Simulation summary

Compound  Space group  System  Functional  Remark  Result
organosilicate glass (SiCOH) with two methyl groups to three Si (modelled as Si27C18O45H54)  -  reaction Si-CH3 + CH3OH → Si-OCH3 + CH4 of one molecule with one Si-CH3 bond, at one 1.85 Å bond picked as typical, with the attacked Si bonded to 3 O and 1 C, and the leaving C to 3 H and 1 Si at angles of 111°, 111° and 111° to the bond, with the molecule beside it, before it reacts  r²SCAN+rVV10  the glass is a bond-switching model  q_Bader(attacked Si) 3.16 e; net Bader charge on the departing C -0.79 e; Bader charge of the molecule-derived O -1.20 e; partial charge (Bader) on the transferred H 0.63 e
the aqueous conversion of [Ru(C2H7NO)2(H2O)2]³⁺ (octahedral, doublet, ligand bound by 2 alcohol OH and 2 amine N, protonated at coordinated alcohol O ×2) to [Ru(C2H7NO)2(H2O)4]³⁺ (octahedral, doublet, ligand bound by 2 amine N, protonated at alcohol O ×2)  -  balanced by liquid water; ligand, in any protonation state: ethanolamine  LC-ωPBE-D3(BJ)/SMD//B3LYP-D4 with no outer waters  not checked against measurements  change in standard Gibbs free energy at 25 °C 51.3 kJ mol⁻¹
copper (Cu)  #225  freestanding 1.07 nm (100) film, 6 atomic layers, with 7.8 F atoms/nm² adsorbed in an ordered layer on the top face, 300 K, current along [011]  r²SCAN  not checked against measurements  ballistic conductance normalised to width 7.69 G₀/nm; ballistic electrical conductance divided by cross-section area 0.556 ×10¹⁵ S/m²; ratio of ballistic conductance per cross-sectional area to that of the bulk 0.473; electrical conductivity normalized to the bulk value for the same constant relaxation time 0.379; ballistic conductance normalised by that of the bare film for the same transport direction 0.488
bare (0001)-oriented ruthenium surface  -  intact adsorbed NH, coverage 0.99 per nm²  r²SCAN on r²SCAN+rVV10 geometries  -  post-adsorption work function φ 4.76 eV
gas-phase ion-pair formation e⁻ + AuCl(CNMe) → AuCl⁻ + CNMe⁺ + e⁻  -  CNMe: methyl isocyanide  CCSD(T)//ωB97X-D3(BJ)  not checked against measurements  thermochemical threshold at 0 K 11.93 eV
SiCl3_ad → SiCl2_ad + Cl_ad on δ-Ni2Si (100) (Ni-terminated, axes b < a < c)  -  -  r²SCAN+rVV10//rev-vdW-DF2  the same calculation in rev-vdW-DF2 missed its lab check  activation energy from the adsorbed reactant 0.11 eV
hydroxylated anatase TiO2(001) (4.7 terminal OH nm⁻²)  -  reaction O-H* + InMe3 → O-InMe2* + CH4 (first ligand exchange), 1.28 nm² cell  transition-state theory on r²SCAN+rVV10  this method missed its lab check on barriers  log rate (base 10, s⁻¹ per free site) with the gas at 1 Torr as the initial state, at 400 °C 4.4; log10 k (s⁻¹) for barrier crossing from the adsorbed state, 100 °C 9.3; log10 k (s⁻¹) for barrier crossing from the adsorbed state, 200 °C 10.1; log10 k (s⁻¹) for barrier crossing from the adsorbed state, 300 °C 10.6; log10 k (s⁻¹) for barrier crossing from the adsorbed state, 400 °C 11.0
monoclinic hafnium dioxide  #14  pair made of Si incorporated on the Hf sublattice and Sr incorporated on the Hf sublattice (Si_Hf–Sr_Hf), charge -2, C1 symmetry, local vibrational mode: the highest of 3, mainly a stretch of O-Si  PBEsol at r²SCAN's lattice  its lab check passed, but had no case like this  harmonic frequency ω 956 cm⁻¹